According to r2SCAN molecular dynamics, one impact of a neutral 50 eV Ar atom on β-Si3N4(0001) (6.0 NH2/nm², 6.0 NH/nm²) after adding 5.3 HCl/nm² (0° incidence (along the normal), aimed 0.1 Å from the top Si atom, passing an H 4.1 Å above the top at 1.22 Å and another H 3.1 Å above the top at 0.33 Å, slab temperature 0 K) (remark: not checked against measurements; the total energy wasn't well conserved; one trajectory, not a mean) has a kinetic energy of the NH3 (from the loose NH4) ejected from the front of 4.15 eV and a rotational and vibrational kinetic energy of the NH3 (from the loose NH4) ejected from the front (as it comes clear) of 1.24 eV.